Calculated properties

Task: estimate the r2SCAN+rVV10 on rescaled rev-vdW-DF2 geometries result for a layer of atomic F on the Si/Ti-terminated C54-TiSi2(131) surface (axes a < b < c, 9.5 F atoms/nm²) (remark: the same calculation in rev-vdW-DF2 missed its lab check on pure metals; metastable, as a structure with a displaced host atom lies lower).
Answer: average adsorption energy per F atom relative to HF(g) − ½ H2(g), negative if exothermic -1.47 eV

Task: estimate the r2SCAN + T-matrix and Boltzmann transport result for tin on the phosphorus site in cubic AlP (q = +1, 2 unpaired spins, without phonon-carrier scattering) (remark: this method missed its lab check on dopants that give free carriers; the defect's scattering is probably a little low; leaves out scattering by the defect's spin or reorientation; rough, as its electronic state depends on the k-points).
Answer: lattice thermal conductivity (LTC) with 1 × 10^17 defects/cm^3 at T = 300 K 104 W m⁻¹ K⁻¹, phonon heat conductivity for 1 × 10¹⁸ defects per cubic centimetre at 300 K 95.3 W m⁻¹ K⁻¹, κ_lat(300 K) at a defect concentration of 1×10¹⁹ cm⁻³ 68.2 W m⁻¹ K⁻¹, phononic thermal conductivity at 300 K with 1 × 10²⁰ defects per cubic centimeter 28.4 W m⁻¹ K⁻¹ and lattice thermal conductivity κ_L (300 K, 1e21 defects/cm³) 7.76 W m⁻¹ K⁻¹

Task: estimate the r2SCAN+rVV10 result for a freestanding (011)-oriented HfO2 thin film 8 cation layers thick, cut from the ferroelectric orthorhombic Pca2_1 phase ([001] polar axis, nitrogen replacing surface oxygen, 1 × (2 N for 3 O) per face per 37 Å²) (remark: not checked against measurements; includes the effect of the field from its faces' net charge).
Answer: surface excess stress per side of the slab, parallel to the 5.22 Å cell axis (negative if compressive) -0.36 N/m and unsigned excess shear stress τ per film face along the cell's 5.22 Å side 0.28 N/m

Q: What does DLPNO-CCSD(T)/CBS//B3LYP-D4 plus ωB97M-V/SMD solvation give for the splitting of the Si–F bond in Si(SiH3)3–F (a cluster mimicking Si after halogen-based etching) by molecular water under aqueous conditions (with 1 more explicit water, in pure H2O, direct path bypassing any adduct) (remark: this method missed its lab check; the change with temperature is unreliable)?
A: The log10 k (Eyring, per bond, k in s⁻¹, 80 °C, pure water) is -5.2 and the log10 k (Eyring, per bond, k in s⁻¹, 160 °C, pure water) is -3.3.

Q: What does HSE give for C_O with added H near the a-Al2O3/a-InGaZn4O7 interface (d_int = 0.3 Å (in a-Al2O3, from interface #1)) (remark: one site in one model)?
A: The total spin magnetic moment (q = +3) is 0.00 Bohr magnetons.

Q: What does ωB97M-V/SMD//B3LYP-D4 give for the intermediate in the aqueous oxidation of the Si-Si bond of Si(OH)-Si at a corner of a ten-atom cage cut from silicon and capped with H, as on a (111) face (a cluster model of silicon) by H2O2 with HF (3 further explicit waters, etchant at 1 mol/L, its parts already together, multistep oxidation; at this point: adduct)?
A: The Wiberg bond index of the Si–Si bond to the leaving group is 0.94, the intrinsic atomic orbital (IAO) charge on the Si center is 0.68 e and the charge of the departing Si atom in the intrinsic atomic orbital basis is 0.20 e.

Task: estimate the r2SCAN with half a core hole result for the O atom (of those within 4 Å) whose 1s level changes most at an O vacancy (charge 0) in In-Ga-O in the amorphous phase (In:Ga at. ratio 2:1) (remark: such values missed their lab check; a learned potential made the glass; some sites may ionize in a larger cell; some sites aren't minima in HSE06; some sites include a lasting rearrangement of the glass).
Answer: O K-edge XAS onset energy averaged over 29 sites (at a cross section of 0.25 Mb, broadened by 1 eV, aligned to the experimental ZnO peak) 531.45 eV, minimum O K-edge absorption onset over 29 sites (cross-section threshold 0.25 Mb, 1 eV broadening, calibrated to the measured ZnO peak) 530.72 eV, 29-site maximum of the O K-shell photoabsorption threshold E_th (0.25 Mb crossing, 1 eV smearing, calibrated to the experimental ZnO peak position) 532.81 eV, 1σ dispersion in the onset position of the oxygen K absorption edge over 29 sites 0.52 eV, O K-edge XANES onset at 0.25 Mb (mean of the 4 sites with 2 In and 1 Ga nearest neighbours, broadened by 1 eV, energy scale aligned to the measured ZnO peak) 531.06 eV and O K-edge XANES onset at 0.25 Mb (mean of the 6 sites with 2 In and 2 Ga nearest neighbours, broadened by 1 eV, energy scale aligned to the measured ZnO peak) 531.76 eV

Q: What does r2SCAN with HSE06 band edges give for germanium on the aluminum site in rhombohedral LaAlO3 (R-3c) (growth conditions Δμ_Ge = 0 eV and Δμ_Al = 0 eV, measured from the elemental solids or gases) (remark: not checked against measurements)?
A: The formation energy in the +1 charge state with the Fermi level at the valence band maximum is 1.33 eV, the formation energy in the -1 charge state with the Fermi level at the valence band maximum is 12.18 eV and the formation energy with the Fermi level at midgap is 3.99 eV.

Task: estimate the r2SCAN with HSE06 band edges result for Mg on Al's site in Al8SbAs7 (F-43m) (an ordered alloy, on the 16e site with 3 As + 1 Sb neighbours at a mean 2.49 Å, in the growth that favours it most, with chemical potentials relative to the elements of -0.86 eV for Mg and -0.54 eV for Al) (remark: not checked against measurements).
Answer: formation energy in the 0 charge state with the Fermi level at the valence band maximum 1.21 eV, formation energy in the -1 charge state with the Fermi level at the valence band maximum 1.68 eV and formation energy with the Fermi level at midgap 0.85 eV

Q: What does transition-state theory on RPBE with PBEsol's prefactor give for a single silver adatom at an A-type step, with its square microfacet, on Pd(111) (remark: the same calculation in r2SCAN+rVV10 missed its lab check on barriers; the slab's magnetism may be an artefact; only a scale, as the barrier is under 3 kT)?
A: The per-path rate constant for adatom hopping on the terrace at 25 °C is 9e+10 s⁻¹, the per-path rate constant for adatom hopping on the terrace at 100 °C is 1.6e+11 s⁻¹, the per-path rate constant for adatom hopping on the terrace at 250 °C is 3e+11 s⁻¹ and the per-path rate constant for adatom hopping on the terrace at 400 °C is 4.2e+11 s⁻¹.

Q: What does optB88-vdW//rev-vdW-DF2 give for the reaction Ru(dmbd)(CO)3* → Ru(CH3C(CH)C(CH2)CH3)(CO)3* + H* on Ru(0001) precovered with 3.8 NH per nm² (1.59 nm² cell, dmbd: 2,3-dimethylbutadiene) (remark: the same calculation in rev-vdW-DF2 missed its lab check on clean surfaces' barriers; a ligand is bound by another atom than usual; DFT didn't follow the whole path)?
A: The activation energy from the adsorbed reactant is 0.71 eV.

Q: What does harmonic transition-state theory on optB88-vdW//rev-vdW-DF2 give for the bond-breaking step that turns adsorbed RuH(PF3) into adsorbed Ru(PF3) plus hydrogen adatom on Al/Ru-terminated RuAl(110) (remark: the same calculation in rev-vdW-DF2 missed its lab check on barriers; a ligand is bound by another atom than usual; the barrier may be far too high, as the path may not begin at the reactant's lowest pose)?
A: The decadic logarithm of the forward rate coefficient in s⁻¹ at 200 °C is 8.2, the decadic logarithm of the forward rate coefficient in s⁻¹ at 300 °C is 9.2 and the decadic logarithm of the forward rate coefficient in s⁻¹ at 400 °C is 9.9.

Q: What does r2SCAN + T-matrix and Boltzmann transport give for interstitial titanium in c-BN (charge q = 0, n_def = 1×10²⁰ cm⁻³) (remark: this method missed its lab check)?
A: The lattice thermal conductivity reduction at 300 K is 67 % and the defect-induced thermal resistivity at 300 K is 2.5 m K/kW.

Q: What does HSE06 on r2SCAN geometries give for a hydroxyl's H at an O vacancy holding two H (charge +2) in Ga-Zn-O in the amorphous phase (Ga:Zn at. ratio 2:1) (remark: such values missed their lab check, which had only other elements; a learned potential made the glass; some sites include a lasting rearrangement of the glass)?
A: The absolute ²H quadrupole coupling constant C_Q, averaged over 8 sites is 0.252 MHz, the smallest absolute ²H quadrupole coupling constant C_Q among 8 sites is 0.179 MHz, the ²H C_Q magnitude (max. of 8 sites) is 0.289 MHz and the spread (1 s.d.) in the absolute value of the nuclear quadrupole coupling constant C_Q of ²H among 8 sites is 0.040 MHz.

Task: estimate the HISS result for Tc on Ti's site in rutile TiO2 (P42/mnm) (net spin 0 μB at charge +3 and 1 μB at charge +2) (remark: depends on the cell's size; such values missed their lab check).
Answer: emission FWHM at 0 K for electron capture in charge state +3 0.61 eV

Q: What does PBEsol ΔSCF on HSE06 geometries give for an Al atom (bonded to 3 O at 1.78 to 1.80 Å and 1 Al at 2.70 Å; 1.5 Å from the defect's centre; 5.6 Å into the amorphous Al2O3 from the interface) at an O vacancy (charge 0; 4.2 Å into the amorphous Al2O3 from the interface) in a stack of amorphous HfO2 on amorphous Al2O3 (remark: atoms' shifts narrowly missed their lab check; one small model of the interface; the frozen core made Al's shifts 12% off in test molecules)?
A: The Al 2p XPS peak shift toward higher binding energy from the average position inside the amorphous Al2O3 before the defect is introduced is -0.98 eV, the initial-state term of the Al 2p XPS chemical shift, measured from the mean peak position within the amorphous Al2O3 layer of the model without the defect is -0.43 eV and the Al 2p CLS, screening part (ref. mean line inside defect-free a-Al2O3) is -0.55 eV.